Calculated properties

crystal & symmetry & system & method & work function [eV] & lab value \\
\hline
lanthanum palladium silicide La2Pd3Si5 & #72 & (021)-oriented surface & DFT-r2SCAN & 3.9 & - \\
Ba-Pt-Au compound Ba2Pt5Au & #10 & (001)-oriented surface & DFT-r2SCAN & 1.7 & - \\
calcium scandium oxide CaScO2 & #227 & (100)-oriented surface & DFT-r2SCAN & 3.1 & - \\
manganese iron germanide Mn4FeGe3 & #162 & (0001)-oriented surface & DFT-r2SCAN & 4.1 & - \\
hafnium gallium antimonide HfGaSb & #129 & (001)-oriented surface & r²SCAN+rVV10 & 4.4 & - \\
rock-salt VH & Fm-3m & (210) surface & DFT-r2SCAN & 3.7 & - \\
zirconium niobium nitride ZrNbN2 & #194 & (10-10)-oriented surface & DFT-r2SCAN & 3.3 & - \\
chromium boride CrB2 & #194 & (11-24)-oriented surface, spin-paired calculation & DFT-r2SCAN & 4.2 & CrB2 (P6/mmm): work function 3.18 eV \\